{"compound": "NaSbP2S6", "space_group": "P2_1", "method": "DFT (r2SCAN)", "largest shear thickness coupling k2 [%]": 4.7, "largest clamped film e31f [C/m²]": 0.38, "largest harvesting figure [GPa]": 0.98}
{"compound": "LaCuSn", "space_group": "P6_3/mmc", "method": "HSE06+SOC", "undoped conductivity over relaxation time (300 K) [×10¹⁸ per Ω m s]": 110, "undoped conductivity over relaxation time (600 K) [×10¹⁸ per Ω m s]": 110, "undoped conductivity over relaxation time (900 K) [×10¹⁸ per Ω m s]": 110}
{"compound": "Mg2Ir5AlB2", "space_group": "P4/mbm", "system": "negative charge carriers (e⁻)", "method": "r²SCAN+SOC", "remark": "The undoped crystal's own electrons and holes change the coefficient by 10 μV/K or more up to 10²¹ per cm³ at 300 K, up to 10²¹ at 600 K and up to 10²¹ at 900 K, and the second set's often at heavier doping and lower temperature too. Those values, of which some even have their sign reversed, hang on the overlap, and on giving electrons and holes the same relaxation time. r2SCAN can close a real gap", "Seebeck coefficient at 600 K (doping 1e+18 per cm³) [μV/K]": 9, "Seebeck coefficient at 600 K (doping 1e+19 per cm³) [μV/K]": 9, "Seebeck coefficient at 600 K (doping 1e+20 per cm³) [μV/K]": 9, "Seebeck coefficient at 600 K (doping 1e+21 per cm³) [μV/K]": 10}
{"compound": "Ca2BiF", "space_group": "P2_1/c", "method": "hybrid DFT (HSE06)", "electronic permittivity": 7.50, "refractive index": 2.74, "birefringence": 0.160, "reflectance below the gap": 0.216, "electronic polarisability [Å³ per formula unit]": 16.9}
{"compound": "KNiIO6", "space_group": "P312", "system": "electrons", "method": "r²SCAN+SOC", "remark": "The electrons are so heavy that they may hop rather than move in bands, which the calculation assumes", "highest power factor over relaxation time (300 K) [×10¹⁰ W/(m K² s)]": 15, "highest power factor over relaxation time (600 K) [×10¹⁰ W/(m K² s)]": 19, "highest power factor over relaxation time (900 K) [×10¹⁰ W/(m K² s)]": 19}
{"compound": "NaMgBO3", "space_group": "C2/c", "system": "holes", "method": "HSE06+SOC", "Seebeck coefficient at 600 K (doping 1e+18 per cm³) [μV/K]": 724, "Seebeck coefficient at 600 K (doping 1e+19 per cm³) [μV/K]": 526, "Seebeck coefficient at 600 K (doping 1e+20 per cm³) [μV/K]": 330, "Seebeck coefficient at 600 K (doping 1e+21 per cm³) [μV/K]": 150}
{"compound": "BaPdAs2", "space_group": "Cmcm", "system": "negative charge carriers (e⁻)", "method": "r²SCAN+SOC", "remark": "The undoped crystal's own electrons and holes change the coefficient by 10 μV/K or more up to 10²¹ per cm³ at 300 K, up to 10²¹ at 600 K and up to 10²¹ at 900 K, and the second set's often at heavier doping and lower temperature too. Those values, of which some even have their sign reversed, hang on the overlap, and on giving electrons and holes the same relaxation time. r2SCAN can close a real gap. HSE06 gives these bands no gap", "Seebeck coefficient at 900 K (doping 1e+18 per cm³) [μV/K]": -5, "Seebeck coefficient at 900 K (doping 1e+19 per cm³) [μV/K]": -5, "Seebeck coefficient at 900 K (doping 1e+20 per cm³) [μV/K]": -5, "Seebeck coefficient at 900 K (doping 1e+21 per cm³) [μV/K]": -10}
{"compound": "CaMnF4", "space_group": "I4/mcm", "method": "r²SCAN+U", "remark": "has imaginary modes; without LO-TO splitting", "highest zone-center phonon frequency [cm⁻¹]": 427}
{"compound": "KNaMoO2F4", "space_group": "P4/nmm", "method": "r²SCAN+SOC", "remark": "The holes are so heavy that they may hop rather than move in bands, which the calculation assumes", "undoped Seebeck coefficient (a, 900 K) [μV/K]": -773, "undoped Seebeck coefficient (c, 900 K) [μV/K]": 1180}
{"compound": "monoclinic V2O3", "method": "r²SCAN+U", "rms displacement at 298 K (V, a) [Å]": 0.057, "rms displacement at 298 K (V, b) [Å]": 0.058, "rms displacement at 298 K (V, c) [Å]": 0.056, "rms displacement at 298 K (O, a) [Å]": 0.066, "rms displacement at 298 K (O, b) [Å]": 0.067, "rms displacement at 298 K (O, c) [Å]": 0.068}
{"compound": "Ti(IO3)4", "space_group": "P-1", "system": "at 300 K", "method": "r²SCAN+rVV10", "median speed (heat carriers along the worst direction) [km/s]": 1.4, "median lifetime (heat carriers along the worst direction) [ps]": 2.3}
{"compound": "Cu2CdGeTe3S", "space_group": "Cm", "method": "r²SCAN+rVV10", "vibrational free energy (50 K) [meV/atom]": 25, "vibrational free energy (100 K) [meV/atom]": 19, "vibrational free energy (200 K) [meV/atom]": -6, "vibrational free energy (298 K) [meV/atom]": -42, "vibrational free energy (600 K) [meV/atom]": -196, "vibrational free energy (1000 K) [meV/atom]": -460}